DFT results

r2SCAN run on MnSe3Y(001) slab (space group #62), top layer Se, then Y finished: outward shift δz of outer Se atoms with respect to mid-slab = 0.21 Å
r²SCAN with HSE06 band edges run on CuNbO3 (space group #14), hydrogen interstitial finished: (+1/0) charge transition level below the CBM = 0.01 eV
HSE06 run on baddeleyite (zirconium dioxide), defect pair of scandium at the zirconium position and silicon at the zirconium position (remark: some electrons of Sc_Zr–Si_Zr(-3) may be the host's own; shallow levels aren't counted) finished: min. stable charge state = -3 e
r2SCAN run on boron nitride (BN) (space group #216), defect pair of carbon at the boron position and carbon at the boron position (remark: some electrons of C_B–C_B(-4) may be the host's own; C_B–C_B(-4) may not be converged) finished: metastable (-3/-4) charge transition level above the VBM = 4.53 eV
r2SCAN run on La6BO6N3 (space group Cmcm), neutral N vacancy, site 4c at 0 0.7 0.25, N-rich finished: E_form = 3.03 eV
r2SCAN run on α-titanium silicocarbide(10-10) slab, top layer a half layer of TiSi, then TiC finished: E_vac − EF = 4.19 eV; vs experimental value: Ti3SiC2 (P63/mmc): work function 5.07 eV
r²SCAN with HSE06 band edges run on AgCoO2 (space group P63/mmc), interstitial Co, in the growth that favours it most finished: formation energy ΔEf with the Fermi level at the center of the bandgap = 4.21 eV
HSE06 run on SrAlNbO5 (space group C2/c), (10-2) surface, ending in 2 O over SrAlNbO, from the bulk band edges finished: ionisation energy = 7.73 eV
r²SCAN+rVV10 with HSE06 band edges run on CdInSbTe (space group #160), oxygen at the antimony position, in the growth that favours it most finished: energy of formation for net charge +1 with the electron chemical potential at the VBM = 1.67 eV, energy of formation for net charge 0 with the electron chemical potential at the VBM = 2.42 eV, energy of formation for net charge -1 with the electron chemical potential at the VBM = 3.21 eV, energy of formation for net charge -2 with the electron chemical potential at the VBM = 4.40 eV, energy of formation for net charge -3 with the electron chemical potential at the VBM = 5.64 eV
r2SCAN run on bixbyite scandia, defect pair of aluminum at the scandium position and fluorine at the oxygen position finished: (+1/0) charge transition level above the VBM = 4.46 eV, (0/-1) charge transition level above the VBM = 4.56 eV
r2SCAN run on plutonium oxyfluoride (PuOF) (space group #129), (100) facet, top layer PuOF, then PuOF finished: site-projected magnetic moment of the outermost Pu atoms = 4.24 μB
r²SCAN+rVV10 with HSE06 band edges run on CdCu2SSnTe3 (space group #8), indium at the cadmium position finished: (+1/0) charge transition level above the VBM = 0.71 eV, (+1/0) charge transition level below the CBM = 0.02 eV
r²SCAN with HSE06 band edges run on GeLa2MgO6 (space group #148), lanthanum vacancy defect finished: zero-phonon line for electron capture in charge state -2 = 4.48 eV, Franck–Condon shift for electron capture at charge -2 = 1.20 eV, mean energy of the phonons coupled to electron capture by a center of charge -2 = 53 meV, lower-bound estimate of the Huang–Rhys parameter S for electron trapping in charge state -2 = 22.5, classical barrier for electron capture by multiphonon emission at a center of charge -2 = 2.25 eV, PL peak position for radiative electron capture by the -2 charge state = 3.28 eV
r2SCAN run on α-quartz GeO2 (space group P3121), F on O's site next to a vacancy of Ge (remark: F_O–v_Ge can rearrange into a lower defect; v_Ge can rearrange into a lower defect) finished: E_bind (F_{O}⁺¹ + Vac_{Ge}⁻¹ -> (F_{O}-Vac_{Ge})⁰, positive if bound) = 3.26 eV, E_bind (F_{O}⁺¹ + Vac_{Ge}⁻² -> (F_{O}-Vac_{Ge})⁻¹, positive if bound) = 3.56 eV
r2SCAN run on O6Rh2Sr(10-11) slab (space group #162), top layer 2 O, then Rh finished: surface formation energy = 0.79 J m-2
HSE06 run on strontium scandate (SrSc2O4) (space group #63), (001) facet, top layer O, then Sc, from the bulk band edges finished: ionisation energy = 6.74 eV
r²SCAN+U run on AsMnO8Y2(310) slab (space group #119), top layer O, then O, O, YAs and O, from the bulk band edges finished: electron affinity = 5.39 eV
r²SCAN+rVV10 run on BiSiTe3(10-13) slab (space group #162), top layer Te, then Te, a half layer of Si2Te2, Bi, Te and Te, from the bulk band edges finished: ionisation energy = 5.04 eV
HSE06 run on AgAlHg2S4 (space group #121), mercury vacancy defect (remark: further charges may be stable) finished: (+4/+2) charge transition level above the VBM = 0.07 eV, (+4/+2) charge transition level below the CBM = 1.49 eV, (+2/0) charge transition level above the VBM = 0.60 eV, (+2/0) charge transition level below the CBM = 0.96 eV, (0/-2) charge transition level above the VBM = 0.71 eV, (0/-2) charge transition level below the CBM = 0.85 eV
r2SCAN run on europium disilicide (EuSi2) (space group #141), (112) facet, top layer Si, then Eu finished: scalar surface stress ½ Tr f (positive if tensile) = 1.1 N/m
r2SCAN run on rhombohedral Co17Y2(10-11) slab, top layer a half layer of Co, then YCo2 finished: E_vac − EF = 3.84 eV
r2SCAN run on Y0.233Ba0.767Si (space group Cmcm), random alloy finished: E_f = -0.52 eV/atom
HSE06 run on Cu2MgO4 (space group #88), chlorine at the oxygen position finished: (+1/0) charge transition level above the VBM = 1.65 eV, (+1/0) charge transition level below the CBM = 0.47 eV
r²SCAN+rVV10 with HSE06 band edges run on AuK2P (space group #63), barium at the potassium position, in the growth that favours it most finished: energy of formation for net charge +1 with the electron chemical potential at the VBM = -0.54 eV, energy of formation for net charge 0 with the electron chemical potential at the VBM = 0.92 eV